Calculated properties

Calculations on Cl adatom on Si-terminated TaSi₂(101̄2) at an Cl precoverage of 7.9 nm⁻² (1.53 nm² cell) with r²SCAN+rVV10//rev-vdW-DF2 (remark: the same calculation in rev-vdW-DF2 missed its lab check on clean surfaces; the surface itself rearranges; the layer rearranges into a lower form than its reference; the layer has a lower arrangement that the search missed; may include a further rebuilding of the surface) yield an Ead (negative = bound) of -2.87 eV and an adsorption energy relative to that on the clean surface (positive = destabilized) of 0.85 eV. Calculations on Al(CH3)3 adsorbed on Al-terminated RuAl(100) precovered with 1.9 chd per nm² (1.61 nm² cell, chd: 1,3-cyclohexadiene) with RPBE//rev-vdW-DF2 (remark: the same calculation in rev-vdW-DF2 missed its lab check on clean surfaces) yield an Ead (negative = bound) of -0.22 eV. Calculations on H2 adsorbed on Al/Co-terminated CoAl(110) precovered with 7.7 Cl per nm² (0.91 nm² cell) with optB88-vdW//rev-vdW-DF2 (remark: the same calculation in rev-vdW-DF2 missed its lab check on clean surfaces; it may split as it lands) yield an Ead (negative = bound) of -0.09 eV. With optB88-vdW//rev-vdW-DF2, we obtain for Ru(Me-amd)2(CO)2 adsorbed on Ru(0001) precovered with 15.7 Zn per nm² (1.59 nm² cell, Me-amd: N,N'-dimethylacetamidinate) (remark: the same calculation in rev-vdW-DF2 missed its lab check on clean surfaces) an Ead (negative = bound) of -0.79 eV. Calculations on Rh(acac)(cod) adsorbed on Rh(211) precovered with 4.5 Si per nm² (1.78 nm² cell, acac: acetylacetonate, cod: 1,5-cyclooctadiene) with rev-vdW-DF2 (remark: this method missed its lab check on clean surfaces) yield an Ead (negative = bound) of -3.19 eV. With optB88-vdW//rev-vdW-DF2, we obtain for (CH3)3CNH2 adsorbed on Mo(110) precovered with 1.1 PhMe per nm² (1.75 nm² cell) (remark: the same calculation in rev-vdW-DF2 missed its lab check on clean surfaces) an Ead (negative = bound) of -1.30 eV. Calculations on NO adsorbed on Ir(111) precovered with 2.9 PF3 per nm² (1.03 nm² cell) with RPBE//rev-vdW-DF2 (remark: the same calculation in rev-vdW-DF2 missed its lab check on clean surfaces) yield an Ead (negative = bound) of -1.49 eV and an adsorption energy relative to that on the clean surface (positive = destabilized) of 0.06 eV. Calculations on MeOH adsorbed on bare Ge(111), with adatoms and rest atoms (2×2) (coverage 0.60 per nm², intact) with ωB97M-V//r²SCAN+rVV10 (remark: the same calculation in r2SCAN+rVV10 missed its lab check) yield an energy of adsorption, negative when adsorption is favorable of -0.40 eV. Calculations on Cl adatom on Si-terminated NiSi₂(111) at an Cl precoverage of 9.5 nm⁻² (1.15 nm² cell) with rev-vdW-DF2 (remark: this method missed its lab check on clean surfaces; the surface itself rearranges) yield an Ead (negative = bound) of -2.50 eV and an adsorption energy relative to that on the clean surface (positive = destabilized) of 1.07 eV. With r²SCAN+rVV10//rev-vdW-DF2, we obtain for CH₃/Al-terminated Al₃Ti(110) with an Ti precoverage of 17.9 nm⁻² (1.4 nm² cell) (remark: the same calculation in rev-vdW-DF2 missed its lab check on clean surfaces; the program warned about an electronic state) an Ead (negative = bound) of -3.12 eV and an adsorption energy relative to that on the clean surface (positive = destabilized) of -1.36 eV. With rev-vdW-DF2, we obtain for WF₆ on the bare rhenium (0001) surface (coverage 0.95 per nm², intact) (remark: the same calculation in r2SCAN+rVV10 missed its lab check; partly dissociated, with a bond stretched by over 18%; at best metastable, as a reacted form is lower in r2SCAN+rVV10) an energy of adsorption, negative when adsorption is favorable of -0.71 eV. With HSE06-D3//r²SCAN+rVV10, we obtain for acetylacetone (enol) adsorbed on amorphous Ta2O5 with 4.7 OH per nm² (coverage 0.79 per nm², intact) (remark: not checked against measurements; one small patch, and a learned potential made the glass; the surface is metastable, as it has a lower form) an energy of adsorption, negative when adsorption is favorable of -1.47 eV. With optB88-vdW//rev-vdW-DF2, we obtain for SiH3CH3 adsorbed on Si-terminated MnP-type RhSi(011) (axes b < a < c) precovered with 4.4 CH2CHCH2 per nm² (1.58 nm² cell) (remark: the same calculation in rev-vdW-DF2 missed its lab check on clean surfaces) an Ead (negative = bound) of -0.41 eV. With r²SCAN+rVV10, we obtain for CF₃COOH adsorbed on the clean m-HfO₂(1̄11) surface (coverage 0.76 per nm², intact) (remark: not checked against measurements; at best metastable, as a reacted form is lower in r2SCAN+rVV10; a bond of the surface opens) an energy of adsorption, negative when adsorption is favorable of -2.32 eV. With r²SCAN+rVV10//rev-vdW-DF2, we obtain for CH₃ on CO-precovered (5.7 nm⁻²) Ni-terminated δ-Ni₂Si(100), b<a<c (1.05 nm² cell) (remark: the same calculation in rev-vdW-DF2 missed its lab check on clean surfaces) an Ead (negative = bound) of -2.10 eV and an adsorption energy relative to that on the clean surface (positive = destabilized) of 0.05 eV. Calculations on N* on clean GaP(110) (coverage 0.80 per nm²) with rev-vdW-DF2//r²SCAN+rVV10 (remark: the same calculation in r2SCAN+rVV10 missed its lab check; a bond of the surface opens) yield an energy of adsorption, negative when adsorption is favorable of -3.87 eV and a ΔE_ads relative to ½ N₂(g) of 1.28 eV. Calculations on MeOH adsorbed on fluorinated bixbyite Y2O3(111), with 9.3 F per nm² (coverage 0.52 per nm², intact) with r²SCAN+rVV10 (remark: not checked against measurements; one of several forms of this termination) yield an energy of adsorption, negative when adsorption is favorable of -0.96 eV. Calculations on EtOH adsorbed on bare Si(111), with adatoms and rest atoms (2×2) (coverage 0.65 per nm², intact) with rev-vdW-DF2//r²SCAN+rVV10 (remark: the same calculation in r2SCAN+rVV10 missed its lab check) yield an energy of adsorption, negative when adsorption is favorable of -0.55 eV. With rev-vdW-DF2, we obtain for ZrBr₃ adsorbed on Al-terminated D023-ZrAl₃(110) (remark: this method missed its lab check) an Ead (negative = bound) of -3.09 eV and a formation energy E_f with respect to solid zirconium and gaseous HBr and H₂ of -5.81 eV. With ωB97M-V//r²SCAN+rVV10, we obtain for W(CO)₆ adsorbed on GaN(0001) with NH₂ on 3/4 of the top Ga atoms and NH₃ on the remaining 1/4 (coverage 0.95 per nm², intact) (remark: not checked against measurements; the slab has an unscreened polarization field) an energy of adsorption, negative when adsorption is favorable of -0.51 eV. With RPBE-D3//r²SCAN+rVV10, we obtain for OH adsorbate on bixbyite In₂O₃(111) bearing 10.1 F per nm² from fluorination (coverage 0.56 per nm², intact) (remark: not checked against measurements; one of several forms of this termination; a bond of the surface opens) an energy of adsorption, negative when adsorption is favorable of -0.89 eV. With HSE06-D3//r²SCAN+rVV10, we obtain for O₃ on hydroxyl-covered monoclinic ZrO₂ (1̄11) with μ1-OH, bridging OH and H₂O densities of 2.3, 2.3 and 2.3 nm⁻², respectively (coverage 0.75 per nm², intact) (remark: not checked against measurements) an energy of adsorption, negative when adsorption is favorable of -0.39 eV. With rev-vdW-DF2, we obtain for IrF₆ adsorbed on Si-terminated IrSi(011) (axes b < a < c) carrying 19.1 preadsorbed Ir per nm² (1.57 nm² cell) (remark: this method missed its lab check on clean surfaces) an Ead (negative = bound) of -2.42 eV. With RPBE//rev-vdW-DF2, we obtain for CO adsorbed on Si-terminated tetragonal WSi2(112) precovered with 14.5 Si per nm² (1.24 nm² cell) (remark: the same calculation in rev-vdW-DF2 missed its lab check on clean surfaces; the surface itself rearranges; the search may have missed a lower arrangement of the layer) an Ead (negative = bound) of -0.53 eV and an adsorption energy relative to that on the clean surface (positive = destabilized) of -0.14 eV. With ωB97M-V//r²SCAN+rVV10, we obtain for Ta(NMe2)5 adsorbed on hydroxylated hexagonal La2O3(0001), with 10.0 OH per nm² (coverage 0.83 per nm², intact) (remark: not checked against measurements; one of several forms of this termination; the surface is metastable, as it has a lower form; a bond of the surface opens) an energy of adsorption, negative when adsorption is favorable of -1.37 eV. Calculations on Hf(NMe2)4 adsorbed on AlN(0001), with OH on three in four of the top Al atoms and H2O on the rest (coverage 1.00 per nm², intact) with rev-vdW-DF2//r²SCAN+rVV10 (remark: not checked against measurements; the slab has an unscreened polarization field; the surface is metastable, as it has a lower form; at best metastable, as a reacted form is lower in r2SCAN+rVV10) yield an energy of adsorption, negative when adsorption is favorable of -0.95 eV. Calculations on SiH₃CH₃ on acac-precovered (3.4 nm⁻²) Si-terminated CoSi₂(111) (1.49 nm² cell, acac: acetylacetonate) with rev-vdW-DF2 (remark: this method missed its lab check on clean surfaces; the surface itself rearranges; the layer has a lower arrangement that the search missed) yield an Ead (negative = bound) of -0.09 eV. Calculations on WCl₅ on the bare palladium (111) surface (coverage 0.95 per nm², intact) with r²SCAN+rVV10 (remark: this method missed its lab check) yield an energy of adsorption, negative when adsorption is favorable of -3.61 eV. With r²SCAN+rVV10//rev-vdW-DF2, we obtain for Sc(acac)3 adsorbed on Al/Sc-terminated Al3Sc(111) precovered with 2.5 CH3CH(CH2)CH3 per nm² (2.03 nm² cell, acac: acetylacetonate) (remark: the same calculation in rev-vdW-DF2 missed its lab check on clean surfaces) an Ead (negative = bound) of -2.56 eV and an adsorption energy relative to that on the clean surface (positive = destabilized) of 0.54 eV. Calculations on GaEt3 adsorbed on bare β-Si3N4(0001) (coverage 0.67 per nm², intact) with RPBE-D3//r²SCAN+rVV10 (remark: not checked against measurements; partly dissociated, with a bond stretched by over 18%; the surface is metastable, as it has a lower form; at best metastable, as a reacted form is lower in r2SCAN+rVV10) yield an energy of adsorption, negative when adsorption is favorable of -2.96 eV. Calculations on the SiHCl₃ adsorbate on the Si termination of TiSi₂(111) (C54 structure) with an existing chlorine adlayer of 10.3 atoms nm⁻² (1.36 nm² cell) with optB88-vdW//rev-vdW-DF2 (remark: the same calculation in rev-vdW-DF2 missed its lab check on clean surfaces; the surface itself rearranges; the layer rearranges into a lower form than its reference; the layer has a lower arrangement that the search missed; may include a further rebuilding of the surface) yield an Ead (negative = bound) of -0.55 eV. Calculations on Si₂H₆(ads) on Si-terminated t-MoSi₂(112) (Cl precoverage = 4.8 nm⁻²) (1.24 nm² cell) with rev-vdW-DF2 (remark: this method missed its lab check on clean surfaces) yield an Ead (negative = bound) of -0.32 eV and an adsorption energy relative to that on the clean surface (positive = destabilized) of 0.06 eV.